DFT results

scalar-relativistic MP2 gives a neutral H atom interacting with a neutral Mn atom in vacuum (lowest electronic state found, relative to the separated-atom limit) (remark: not checked against measurements) an interaction energy (0.6 Å apart) of 35.74 eV, an interaction energy (0.7 Å apart) of 20.75 eV, an interaction energy (0.8 Å apart) of 12.18 eV, an interaction energy (0.9 Å apart) of 7.039 eV and an interaction energy (1 Å apart) of 4.072 eV.
scalar-relativistic r2SCAN predicts that a neutral Ir atom interacting with a second neutral Ir atom in vacuum (lowest electronic state found, relative to the separated-atom limit) (remark: not checked against measurements) has an interaction energy (0.45 Å apart) of 7773.1 eV, an interaction energy (0.5 Å apart) of 5429.5 eV, an interaction energy (0.6 Å apart) of 2766.0 eV, an interaction energy (0.7 Å apart) of 1522.2 eV, an interaction energy (0.8 Å apart) of 872.8 eV and an interaction energy (0.9 Å apart) of 513.4 eV.
scalar-relativistic PBE0 gives a neutral Be atom interacting with a neutral Hg atom in vacuum (lowest electronic state found, relative to the separated-atom limit) (remark: not checked against measurements) an interaction energy (1 Å apart) of 47.61 eV, an interaction energy (1.1 Å apart) of 31.33 eV, an interaction energy (1.2 Å apart) of 21.02 eV, an interaction energy (1.3 Å apart) of 14.29 eV, an interaction energy (1.4 Å apart) of 9.809 eV and an interaction energy (1.5 Å apart) of 6.735 eV.
scalar-relativistic r2SCAN gives a neutral P atom interacting with a neutral As atom in vacuum (lowest electronic state found, relative to the separated-atom limit) (remark: not checked against measurements) an interaction energy (1.1 Å apart) of 52.67 eV, an interaction energy (1.2 Å apart) of 33.26 eV, an interaction energy (1.3 Å apart) of 19.72 eV, an interaction energy (1.4 Å apart) of 10.42 eV, an interaction energy (1.5 Å apart) of 4.228 eV and an interaction energy (1.6 Å apart) of 0.254 eV.
scalar-relativistic MP2 gives a neutral Sc atom interacting with a neutral Rh atom in vacuum (lowest electronic state found, relative to the separated-atom limit) (remark: not checked against measurements) an interaction energy (0.7 Å apart) of 528.8 eV, an interaction energy (0.8 Å apart) of 299.0 eV, an interaction energy (0.9 Å apart) of 173.0 eV, an interaction energy (1 Å apart) of 101.7 eV, an interaction energy (1.1 Å apart) of 59.29 eV and an interaction energy (1.2 Å apart) of 32.96 eV.
scalar-relativistic r2SCAN gives a neutral Be atom interacting with a neutral Ir atom in vacuum (lowest electronic state found, relative to the separated-atom limit) (remark: not checked against measurements) an interaction energy (0.45 Å apart) of 670.2 eV, an interaction energy (0.5 Å apart) of 488.2 eV and an interaction energy (0.6 Å apart) of 273.2 eV.
scalar-relativistic LDA predicts that a neutral Pd atom interacting with a neutral Os atom in vacuum (lowest electronic state found, relative to the separated-atom limit) (remark: not checked against measurements) has an interaction energy (0.9 Å apart) of 405.2 eV and an interaction energy (1 Å apart) of 243.1 eV.
scalar-relativistic MP2 gives an isolated pair of neutral Sn and I atoms (lowest electronic state found, relative to the separate atoms) (remark: not checked against measurements) an interaction energy (0.9 Å apart) of 486.8 eV, an interaction energy (1 Å apart) of 309.4 eV, an interaction energy (1.1 Å apart) of 198.7 eV, an interaction energy (1.2 Å apart) of 130.0 eV, an interaction energy (1.3 Å apart) of 86.61 eV and an interaction energy (1.4 Å apart) of 58.33 eV.
scalar-relativistic PBE0 gives a neutral Na atom interacting with a neutral Ag atom in vacuum (lowest electronic state found, relative to the separated-atom limit) (remark: not checked against measurements) an interaction energy (1.1 Å apart) of 57.88 eV, an interaction energy (1.2 Å apart) of 36.84 eV, an interaction energy (1.3 Å apart) of 23.40 eV, an interaction energy (1.4 Å apart) of 14.87 eV, an interaction energy (1.5 Å apart) of 9.409 eV and an interaction energy (1.6 Å apart) of 5.852 eV.
scalar-relativistic CCSD(T) predicts that an isolated pair of neutral Rh and Xe atoms (lowest electronic state found, relative to the separate atoms) (remark: not checked against measurements) has an interaction energy (0.35 Å apart) of 9064.5 eV, an interaction energy (0.4 Å apart) of 6276.3 eV, an interaction energy (0.45 Å apart) of 4546.8 eV, an interaction energy (0.5 Å apart) of 3381.7 eV, an interaction energy (0.6 Å apart) of 1925.1 eV and an interaction energy (0.7 Å apart) of 1114.9 eV.
scalar-relativistic r2SCAN gives a neutral O atom interacting with a neutral Na atom in vacuum (lowest electronic state found, relative to the separated-atom limit) (remark: not checked against measurements) an interaction energy (1.3 Å apart) of 4.073 eV, an interaction energy (1.4 Å apart) of 1.300 eV, an interaction energy (1.5 Å apart) of -0.446 eV and an interaction energy (1.6 Å apart) of -1.506 eV.
scalar-relativistic Hartree-Fock predicts that a neutral Co atom interacting with a neutral Mo atom in vacuum (lowest electronic state found, relative to the separated-atom limit) (remark: not checked against measurements) has an interaction energy (1.2 Å apart) of 43.11 eV, an interaction energy (1.3 Å apart) of 29.00 eV, an interaction energy (1.4 Å apart) of 20.83 eV, an interaction energy (1.5 Å apart) of 15.83 eV, an interaction energy (1.6 Å apart) of 12.10 eV and an interaction energy (1.8 Å apart) of 6.615 eV.